Computed values

We ran G0W0@ωB97X-D3(BJ)//ωB97X-D3(BJ) on gaseous AsCl2(OEt) (name: dichloro(ethoxy)arsine) (remark: not checked against measurements) and found that its negative of the energy of occupied level 15 relative to vacuum, counted from the highest, degenerate levels grouped is 21.1 eV, its negative of the energy of occupied level 16 relative to vacuum, counted from the highest, degenerate levels grouped is 24.6 eV, its negative of the energy of occupied level 17 relative to vacuum, counted from the highest, degenerate levels grouped is 24.8 eV, its negative of the energy of occupied level 18 relative to vacuum, counted from the highest, degenerate levels grouped is 26.0 eV and its negative of the energy of occupied level 19 relative to vacuum, counted from the highest, degenerate levels grouped is 31.7 eV.